Simulation summary

crystal & symmetry & functional & result \\
\hline
Mg3CoPd2Sn3 & P-62m & DFT (r2SCAN) & Sn 5p electron count per atom (filled states) 3.2; mean energy of the filled tin 5p states measured from the Fermi level -3.43 eV \\
KNiPuBr6 & P-31c & r2SCAN+U & shortest Ni–Br bond length 2.59 Å; shortest Pu–Br bond length 2.89 Å; shortest K–Br bond length 3.29 Å \\
SrCaZnP2 & Cmc2_1 & DFT (r2SCAN) & elastic modulus c11 137 GPa; elastic modulus c12 29.0 GPa; elastic modulus c13 22.6 GPa; elastic modulus c22 56.6 GPa; elastic modulus c23 30.9 GPa; elastic modulus c33 69.9 GPa \\
La3InCrS7 & P1 & r2SCAN shifted to the HSE06 gap & n(589 nm) at 52° from c 2.55; refractive index at 589 nm for light polarized at 16° to b 2.57; index of refraction at 29° to the a-axis for a wavelength of 589 nm 2.67 \\
TiNbCAs & P-6m2 & DFT (r2SCAN) & absorption cross section per unit volume of a small sphere in water from 400 to 700 nm 13 μm²/μm³; absorption cross section per unit volume of a small sphere in water from 700 to 1350 nm 4.1 μm²/μm³ \\
TlEuPS4 & Pnma & r2SCAN+rVV10 & largest sphere-integrated spin magnetisation 6.83 Bohr magnetons; E(best non-AM order) − E(best AM order) -0.1 meV per magnetic atom \\
Ca3IrAg & Fmmm & DFT (r2SCAN) & ε_2 at 3 eV excluding the intraband (Drude) term 6.1; ε_2 at 5 eV excluding the intraband (Drude) term 5.1 \\
Sb2TeS2 & R3m & GW (G₀W₀@r2SCAN) & calculated smallest direct gap 1.03 eV; QP renormalization factor Z_VBM 0.75; quasiparticle renormalization factor Z at the CBM 0.77; calculated energy gap including spin-orbit interaction 0.66 eV; calculated minimum direct band gap with spin-orbit coupling 0.71 eV \\
Ti3Nb3Ge4 & Amm2 & DFT (r2SCAN) & electronic density of states at the Fermi level N(E_F) 0.36 per eV per atom \\
MnSn2S3 & Pnma & r2SCAN+rVV10 & CBM effective mass 0.45 m₀ \\
FrTl2NbS4 & I-42m & r2SCAN+rVV10 & ΔE_f -1.0 eV per atom \\
BiMnSn2Se5 & Cmc2_1 & r2SCAN+rVV10 & bulk resistivity times mean free path along the axis where the product is largest 116 ×10⁻¹⁶ Ω m²; current spin polarisation P 79 % \\
TiMnCoPt & F-43m & DFT (r2SCAN) & site-projected magnetic moment of Mn 3.90 Bohr magnetons; site-projected magnetic moment of Co 1.72 Bohr magnetons; site-projected magnetic moment of Pt 0.39 Bohr magnetons \\
ScZn2Ga & P4/mmm & DFT (r2SCAN) & electronic density of states at the Fermi level N(E_F) 0.52 per eV per atom \\
Mn4NiAuN2 & P-6m2 & DFT (r2SCAN) & largest sphere-integrated spin magnetisation 3.28 Bohr magnetons; E(best non-AM order) − E(best AM order) -247 meV per magnetic atom \\
CaSeO4 & Cmce & hybrid DFT (HSE06) & calculated band gap 5.9 eV \\